According to rev-vdW-DF2, HfZr2N3 (I4/mmm, No. 139) (remark: doubtful: it includes the strain energy of another functional's geometry) has an E_f of -2.03 eV per atom. According to DFT-r2SCAN, the GaAl2As3(100) surface (Imm2, No. 44) (10.2 Å thick) has a theoretical energy gap of 1.14 eV. According to DFT-PBE, Si7Ge4Sn3 (Cm, No. 8) has an atomic volume of 24.3 Å³/atom. At the DFT (LDA) level, lead at the antimony position (PbSb) in a sheet of BiSbTe3 (1 of 4 replaced) shows a theoretical largest Eg near the Fermi energy of 0.746 eV and a theoretical electronic gap between occupied and empty levels of 0.000 eV.